Task: estimate the RPBE+D3 result for the (110) face of zinc-blende AlSb (8.7-Å-thick slab) (remark: doubtful: it includes the strain energy of another functional's geometry).
Answer: surface formation energy 0.67 J m⁻²

Task: estimate the DFT (PBEsol) result for the (0001) face of SnO2 (space group P3_121) (12.8-Å-thick slab) (remark: doubtful: it includes the strain energy of another functional's geometry).
Answer: surface formation energy 0.20 J m⁻²

Q: What does PET-OMAD-S (machine-learned potential) give for the (110) face of c-BN (7.6-Å-thick slab)?
A: The surface formation energy is 3.03 J m⁻².

Q: What does DFT (PBEsol) give for the (10-10) face of Cs3RbBr2I2 (space group R-3m) (6.0-Å-thick slab)?
A: The surface formation energy is 0.17 J m⁻².

Task: estimate the SevenNet-l3i5 (machine-learned potential) result for the (001) surface of HfTi2N3 (space group Immm) (13.7 Å film).
Answer: surface formation energy 2.41 J m⁻²

Q: What does MACE-MPA-0 (machine-learned potential) give for the (010) surface of PdAuSn8 (space group C222) (17.7 Å film)?
A: The surface formation energy is 0.35 J m⁻².

Q: What does PET-OMAD-S (machine-learned potential) give for the (001) face of rock-salt CdSe (8.6-Å-thick slab)?
A: The surface formation energy is 0.32 J m⁻².

Q: What does SevenNet-0 (machine-learned potential) give for the (100) face of HfSi4C5 (space group I-4) (14.1-Å-thick slab)?
A: The surface formation energy is 3.37 J m⁻².

Experiment gives Al2O3 (phase not stated) a mean surface energy of 0.905 J/m² (polycrystal).
Task: estimate the DFT (PBE) result for the (100) surface of θ-Al2O3 (space group C2/m) (22.9 Å film) (remark: doubtful: it includes the strain energy of another functional's geometry).
Answer: surface formation energy 0.65 J m⁻²

Q: What does DFT (PBEsol) give for the (100) surface of Sc2S2Se (space group I-4m2) (5.7 Å film)?
A: The surface formation energy is 0.55 J m⁻².

Q: What does DFT (PBEsol) give for the (010) face of WMo (space group Cmmm) (6.7-Å-thick slab) (remark: doubtful: it includes the strain energy of another functional's geometry)?
A: The surface formation energy is 3.57 J m⁻².

Q: What does PET-OMat-S (machine-learned potential) give for the (110) face of L10 NiFe (3.5-Å-thick slab)?
A: The surface formation energy is 2.45 J m⁻².

Task: estimate the DFT (PBE) result for the (010) face of CdHg2Zn3Se6 (space group Cm) (12.7-Å-thick slab).
Answer: surface formation energy 0.17 J m⁻²

Q: What does DFT (PBEsol) give for the (100) face of KCuMnS2 (space group I-4m2) (7.8-Å-thick slab)?
A: The surface formation energy is 0.52 J m⁻².

Task: estimate the MACE-MPA-0 (machine-learned potential) result for the (11-20) face of GaAlN2 (space group R-3m) (7.4-Å-thick slab).
Answer: surface formation energy 1.90 J m⁻²

Q: What does rigid-ion Morse (force field) give for the (001) face of ZnSn2O5 (space group Cmcm) (5.1-Å-thick slab)?
A: The surface formation energy is 2.02 J m⁻².

Q: What does DFT (PBE) give for the (11-20) face of InGaPAs (space group R3m) (6.2-Å-thick slab)?
A: The surface formation energy is 0.55 J m⁻².

Q: What does PET-OMAD-S (machine-learned potential) give for the (110) face of Zr2CN (space group P4/mmm) (7.0-Å-thick slab)?
A: The surface formation energy is 1.65 J m⁻².

Q: What does MS2 give for the (11-20) surface of AlB2-type VB2 (space group P6/mmm) (7.5 Å film) (remark: doubtful: it includes the strain energy of another functional's geometry)?
A: The surface formation energy is 3.30 J m⁻².

Q: What does DFT (PBEsol) give for the (101) face of Ce2BiO2 (space group I4/mmm) (7.6-Å-thick slab)?
A: The surface formation energy is 0.97 J m⁻².

Q: What does PET-MAD-S 1.6 (machine-learned potential) give for the (110) face of rock-salt BaTe (space group Fm-3m) (19.7-Å-thick slab)?
A: The surface formation energy is 0.59 J m⁻².

Q: What does DFT (PBEsol) give for the (101) face of Ni2B (space group I4/mcm) (6.4-Å-thick slab)?
A: The surface formation energy is 2.68 J m⁻².

Task: estimate the PET-OMAD-S (machine-learned potential) result for the (100) face of HfZr2Ti3N6 (space group C2/m) (4.7-Å-thick slab).
Answer: surface formation energy 2.84 J m⁻²

Q: What does PBE+U give for the (11-20) face of 3R-YCuO2 (3.5-Å-thick slab) (remark: doubtful: it includes the strain energy of another functional's geometry)?
A: The surface formation energy is 0.77 J m⁻².